Calculated properties

Formula & Space group & System & Functional & Remark & Ionization energy [eV] \\
\hline
RbIO$_3$ & #31 & (100)-oriented surface, d$_{slab}$ = 12.6 Å & PBEsol & - & 6.03 \\
ordered Cs$_{0.6}$Rb$_{0.4}$I & - & thin film exposing the (100) face, parent-cubic {211} orientation, thickness of about 8 Å, with replacement of the outermost cesium by thallium & r²SCAN & - & 5.62 \\
WTiO$_4$ & #4 & (001)-oriented surface, d$_{slab}$ = 15.2 Å & r²SCAN+rVV10 & - & 6.13 \\
beta-SrCN$_2$ & - & (10$\bar{1}$0)-oriented surface, d$_{slab}$ = 6.8 Å & HISS & - & 6.07 \\
Li$_2$Ta$_3$N$_5$ & #12 & (110)-oriented surface, d$_{slab}$ = 7.7 Å & HSE06 & - & 3.09 \\
CaY2Te3 & P-3m1 & (11-20) surface, 4.4 Å film & r²SCAN & - & 2.94 \\
GaAl$_4$N$_2$As$_3$ & #160 & (11$\bar{2}$0)-oriented surface, d$_{slab}$ = 7.3 Å & HSE06 & doubtful: the cells may differ in a second way, such as a distortion that only some of them made, so their differences needn't come from the stated change & 5.48 \\
HfS2 & - & sheet & r²SCAN & - & 6.73 \\
FeBi$_2$F$_8$ & #12 & (010)-oriented surface, d$_{slab}$ = 7.3 Å & HSE06 & - & 5.88 \\
α-UO3 & P-3m1 & (10-10) surface, 13.0 Å film & HSE06 & - & 8.36 \\
MoNCl$_3$ & #2 & 2D slab, N = 2 layers & rVV10 & - & 7.73 \\
wurtzite CdO & P63mc & (11-20) surface, 5.4 Å film & r²SCAN & - & 5.95 \\